DFT results

When Ga-doped monoclinic Hf0.25Zr0.75O2 (P21/c) with Ga on 12.5% of cation sites and charge-compensating vacancies on 3.12% of O sites (σ = 0, single SQS configuration, Zr21Hf7Ga4O62) is calculated with r2SCAN+rVV10, the effective coordination number (ECN) of Ga is 5.0, the mean interatomic distance from Ga to its bonded neighbors is 1.958 Å, the effective coordination number (ECN) of Zr is 6.4, the mean interatomic distance from Zr to its bonded neighbors is 2.127 Å, the effective coordination number (ECN) of Hf is 6.6 and the mean interatomic distance from Hf to its bonded neighbors is 2.121 Å.